Simulation summary

According to r²SCAN+D4, Au3AsI (R-3m, #166) has a magnetic moment per atom of 0.00 μ_B/atom. According to PBE, rutile-type zirconium dioxide has a magnetic moment per atom of 0.00 μ_B/atom. At the r²SCAN+rVV10 level, RaCd2As2 (Pnma, #62) shows a magnetic moment per atom of 0.00 μ_B/atom. According to r2SCAN, FeNi5 (C2/m, #12) has a magnetic moment per atom of 1.08 μ_B/atom.